gaseous FeCpCl(CO)⁻, quartet, anion of: carbonylchloro(cyclopentadienyl)iron | ωB97M-V//ωB97X-D3(BJ) (remark: a ground state's spin is unsure) | doublet–quartet electronic energy gap (E_D − E_Q): 0.06 eV
gaseous Ti(NH2), name: amidotitanium | B2GP-PLYP-D3(BJ)//ωB97X-D3(BJ) (remark: the doublet is spin-contaminated, so the true gap may differ much) | doublet–quartet electronic energy gap (E_D − E_Q): 0.38 eV
gaseous Fe(NO), name: nitrosyliron | ωB97M-V//ωB97X-D3(BJ) (remark: the doublet is spin-contaminated, so the true gap may differ much; a ground state's spin is unsure; spin-contaminated) | doublet–quartet electronic energy gap (E_D − E_Q): -0.10 eV
gaseous NbH3⁻, quartet, anion of: niobium trihydride | B2GP-PLYP-D3(BJ)//ωB97X-D3(BJ) (remark: the doublet is spin-contaminated, so the true gap may differ much) | doublet–quartet electronic energy gap (E_D − E_Q): 0.49 eV
gaseous MoCl4(PMe3)2⁻, quartet, anion of: tetrachlorobis(trimethylphosphine)molybdenum | ωB97M-V//ωB97X-D3(BJ) (remark: the doublet is spin-contaminated, so the true gap may differ much) | doublet–quartet electronic energy gap (E_D − E_Q): 0.54 eV
gaseous CoCp(PH3)⁺, quartet, cation of: (cyclopentadienyl)(phosphine)cobalt | B2GP-PLYP-D3(BJ)//ωB97X-D3(BJ) (remark: the doublet is spin-contaminated, so the true gap may differ much) | doublet–quartet electronic energy gap (E_D − E_Q): 0.49 eV
gaseous Ta(NH2)⁺, quartet, cation of: amidotantalum | r2SCAN-D4//ωB97X-D3(BJ) (remark: the doublet is spin-contaminated, so the true gap may differ much; a ground state's spin is unsure) | doublet–quartet electronic energy gap (E_D − E_Q): 0.22 eV
gaseous MoHF2, name: difluorohydridomolybdenum | ωB97M-V//ωB97X-D3(BJ) (remark: the doublet is spin-contaminated, so the true gap may differ much) | doublet–quartet electronic energy gap (E_D − E_Q): 0.43 eV
gaseous RhHF2⁺, quartet, cation of: difluorohydridorhodium | PBE0-D3(BJ)//ωB97X-D3(BJ) | doublet–quartet electronic energy gap (E_D − E_Q): 0.50 eV
gaseous Ti(SH), name: (sulfanyl)titanium | r2SCAN-D4//ωB97X-D3(BJ) (remark: the doublet is spin-contaminated, so the true gap may differ much) | doublet–quartet electronic energy gap (E_D − E_Q): 0.57 eV
gaseous ReI4, name: rhenium tetraiodide | ωB97M-V//ωB97X-D3(BJ) | doublet–quartet electronic energy gap (E_D − E_Q): 0.18 eV
gaseous MoSCl2⁻, quartet, anion of: dichlorosulfidomolybdenum | B2GP-PLYP-D3(BJ)//ωB97X-D3(BJ) (remark: the doublet is spin-contaminated, so the true gap may differ much) | doublet–quartet electronic energy gap (E_D − E_Q): 0.35 eV